First-principles data

r²SCAN-D4/SMD//B3LYP-D4 with no outer waters predicts that the aqueous conversion of [Ni(C5H7O2)(OH)(H2O)3] (octahedral, triplet, ligand bound by 2 carbonyl O) to [Ni(C5H7O2)(OH)(H2O)2] (square pyramidal, triplet, ligand bound by 2 carbonyl O) (balanced by liquid water; ligand, in any protonation state: acetylacetonate) (remark: not checked against measurements) has a standard Gibbs energy change at 25 °C of 8.9 kJ mol⁻¹.
r²SCAN predicts that the V_Si–H_i center in diamond cubic Si (charge -1, C3v symmetry, local vibrational mode: the 2nd highest of 2, a bend or wag of H across its bond to Si, 2-fold degenerate) (remark: the ground state's spin is unsure) has a harmonic vibrational frequency of 578 1/cm and a vibrational wavenumber in the harmonic approximation using a cell with 64 sites and a single k point of 574 1/cm.
LDA predicts that magnesium-doped HfO2, monoclinic P21/c polymorph, 3.12% cation-site substitution, 1.56% of O sites vacant as compensation (coherent with the (001) plane of the polar phase at -2% biaxial strain, in its own most stable orientation, one SQS supercell (Hf31MgO63)) (remark: not checked against measurements) has an energy relative to the polar orthorhombic Pca2_1 film of -37.0 meV per formula unit.
ωB97M-V/SMD//B3LYP-D4 gives Al silicate Al-O scission by H2PO4⁻ (Al(OH)2(H2O)-OSi(OH)3 cluster, aqueous phase) (1 M etchant, 3 more waters treated explicitly, bond from the metal to the incoming group forms first) (remark: this method missed its lab check; in ωB97M-V/SMD it lies below a neighboring minimum, so is no barrier from that side; includes the metal's uptake of water; the metal may hold too few waters; forms with a further bridge, which can be much lower, were left out) a TS2 free energy referenced to the free reactants (H-transfer step, T = 25 °C) of -26.1 kJ mol⁻¹.